First-principles data

AuSe<sub>2</sub>Cl in #63 | r2SCAN+rVV10 | atomic volume 23 A^3/atom
CsC<sub>2</sub>O<sub>2</sub> in #12 | DD-r2SCANH with spin-orbit coupling | E<sub>g</sub>^dir − E<sub>g</sub> (DD-r2SCANH) 0.00 eV
NaGaI<sub>2</sub> in #63 | r2SCAN+rVV10 | formation energy from the elements -0.9 eV/atom
NaLi<sub>3</sub>Ba<sub>2</sub>As<sub>3</sub> in #189 | r2SCAN+rVV10 | formation energy from the elements -0.9 eV/atom
DyHg in #221 | PET-OMat, quasi-harmonic to first order, on a structure that the potential relaxed and DFT didn't | α<sub>c</sub> (300 K, MLIP) 15.7 ×10⁻⁶ K⁻¹
Li<sub>2</sub>ZnGe in #194 | linear response in PBEsol | λ 0.20
CsHgSbSe<sub>3</sub> in #9 | r2SCAN+rVV10 | magnetization M 0.0 μB per atom
KSbCl<sub>6</sub> in #15, start: r²SCAN | G0W0@r2SCAN | min. E<sub>g</sub>^dir (G0W0, r2SCAN start) 4.68 eV | G₀W₀/r²SCAN gap difference E<sub>g</sub>(direct) − E<sub>g</sub>(fundamental) 0.00 eV